First-principles data

the gas-phase protolysis Ta(NH2)2I3 + NH3 → Ta(NH2)3I2 + HI by transition-state theory with Eckart tunneling on CCSD(T)//ωB97X-D3(BJ) (remark: the same calculation in ωB97M-V missed its lab check on rates; its basis overbinds saddles with such heavy atoms, so the barrier is probably too low) → log10 of the rate constant in cm³ molecule⁻¹ s⁻¹ (100 °C, high-pressure limit) -17.7, log10 of the rate constant in cm³ molecule⁻¹ s⁻¹ (200 °C, high-pressure limit) -16.8, log10 of the rate constant in cm³ molecule⁻¹ s⁻¹ (300 °C, high-pressure limit) -16.2, log10 of the rate constant in cm³ molecule⁻¹ s⁻¹ (400 °C, high-pressure limit) -15.8
monoclinic hafnia in P2_1/c, calcium–carbon defect pair (Ca_Hf–C_O), most stable geometry for each charge state by hybrid DFT (HSE06) (remark: not checked against measurements) → relaxation volume (charge 0) 9.8 Å³
perovskite SrHfO3 supercell of 8 formula units with 1 Hf replaced by In and another 1 by Ta, minimum-energy configuration among those sampled, fully optimized, P-1 symmetry, a ≤ b ≤ c in pseudocubic notation by PBEsol on r2SCAN+rVV10 geometries (remark: this method missed its lab check) → optical permittivity along a 4.46, optical permittivity along b 4.49, optical permittivity along c 4.47
BH2 adsorbed on Mo(321) precovered with 16.2 B per nm², 1.11 nm² cell by r2SCAN+rVV10//rev-vdW-DF2 (remark: the same calculation in rev-vdW-DF2 missed its lab check on clean surfaces; the search may have missed a lower arrangement of the layer) → formation energy (against BH3(g) and H2(g)) -2.30 eV, change in adsorption energy from the clean surface (positive if weaker) 0.66 eV
polar orthorhombic (Pca21) HfO2 with Gd on 6.25% of the cation sites and compensating vacancies on 1.56% of the O sites, (111) film at -2% biaxial strain, one quasi-random Hf30Gd2O63 cell, uniform polarization reversal through the tetragonal structure by r2SCAN+rVV10 → mean travel of the anions relative to the cations 0.556 Å, effective charge of an anion over its travel -1.95 e
bixbyite indium(III) oxide in Ia-3, cobalt at the indium position, 6-fold O-coordinated In site, mean distance 2.18 Å, total magnetic moment 3 μB for q = +1 and 4 μB for q = 0, metastable configuration for q = +1 by DD-r2SCAN → mass-weighted displacement ΔQ between the charge states (+1/0) 2.40 amu^½ Å, largest displacement of an atom between the charge states (+1/0) 0.21 Å
ZB gallium(III) arsenide, hydrogen–vacancy defect pair (H_i–V_As), spin-polarized, total moment 1 μB at charge state +1 and 0 μB at charge state 0 by DFT (r2SCAN) (remark: one charge is never the lowest (negative U); such energies were too low in their lab check) → vertical emission energy if radiative (electron capture at charge +1) 0.14 eV, vertical photoionization energy (hole release from charge +1) 0.81 eV
Nb(110) surface carrying 6.5 adsorbed iodine atoms per nm², with no termination before adsorption, removal of one surface atom as NbI3(g), surface area of 0.92 nm² per cell by r2SCAN+rVV10 (remark: not checked against measurements; an upper bound) → removal energy (at the easiest site found, with any ligands taken from the surface) 8.49 eV
WO3 glass, one N2 molecule by transition-state theory on PBE0-D3(BJ) on r2SCAN+rVV10 geometries (remark: not checked against measurements; a learned potential made the glass; its cells are open ones, with large voids; uncertain by an order of magnitude or more; a real film may be far more permeable; in some cells the gas only turns or shifts at the saddle, or a lower path may be missing, or the top is approximate, as no saddle converged, or what the saddle joins is unconfirmed, or the barrier is only a lower bound for its path) → log10 of the permeability in mol/(m s Pa) (dilute gas, 25 °C, median over 3 cells) -10.4, log10 of the permeability in mol/(m s Pa) (dilute gas, 200 °C, median over 3 cells) -11.3, log10 of the permeability in mol/(m s Pa) (dilute gas, 400 °C, median over 3 cells) -11.6
Ge(100)-(2×1), with one OH and one H on each dimer, and every OH on the same side of the row, I atom (in HISi; bonded to Si) of reacted SiH2I2 (split into H3IO2Si (with H2O2 from the slab, with no bond to the surface), H (on Ge) and I (on Ge)), coverage 0.78 per nm² by r2SCAN+rVV10 (remark: other products may be lower) → bond length I-Si 2.47 Å, height above the adsorbate-free surface's top heavy atom 2.6 Å
tungsten vacancy in free-standing single-layer 2H-WSe2 by hybrid DFT (HSE06) (remark: a charge is only barely stable; such values missed their lab check) → transition level above valence band (+1/0) 0.13 eV, transition level below conduction band (+1/0) 1.95 eV, transition level relative to the vacuum level (+1/0) -5.35 eV
CH2CO adsorbed on RuAl(110) exposing both Al and Ru atoms by detailed balance with unit sticking on RPBE//rev-vdW-DF2 (remark: the same calculation in rev-vdW-DF2 missed its lab check on binding energies; some starts fell apart, so it may be short-lived) → log10 of the desorption rate constant in s⁻¹ (200 °C) 6.0, log10 of the desorption rate constant in s⁻¹ (300 °C) 8.0, log10 of the desorption rate constant in s⁻¹ (400 °C) 9.4